Calculated properties

C<sub>10</sub>H<sub>12</sub>N<sub>2</sub>O<sub>10</sub>Zn<sub>2</sub> (P2<sub>1</sub>/c, No. 14) by r2SCAN+rVV10 → magnitude of C<sub>Q</sub>(Zn) 4.36 MHz, highest nuclear quadrupole resonance frequency of zinc 1.27 MHz
AlVZr (Imma, No. 74) by DFT (r2SCAN) → magnitude of C<sub>Q</sub>(V) 1.96 MHz, highest nuclear quadrupole resonance frequency of vanadium 0.415 MHz, V<sub>zz</sub>(Al) 2.71 ×10²¹ V/m², asymmetry parameter of the electric field gradient at Al 0.49, magnitude of C<sub>Q</sub>(Al) 9.61 MHz, highest nuclear quadrupole resonance frequency of aluminum 2.76 MHz
Ti3Ni2Cu (Cmmm) by DFT (r2SCAN) → magnitude of C<sub>Q</sub>(Cu) 7.37 MHz, highest nuclear quadrupole resonance frequency of copper 3.69 MHz
VMn2B4 (Immm) by DFT (r2SCAN) → magnitude of C<sub>Q</sub>(Mn) 7.42 MHz, highest nuclear quadrupole resonance frequency of manganese 2.11 MHz